We ran RPBE on r2SCAN geometries on the midpoint of the 1/3[1-100](0001) slip path in Ru (elemental ruthenium) in P6_3/mmc (supercell of reduced length) (remark: not checked against measurements) and found that its γ_GSF is 872 mJ/m².